First-principles data

Q: What does RPBE give for the (42-61) twin boundary of WC-structured TaN (remark: not checked against measurements)?
A: The work of separation is 2.93 J/m².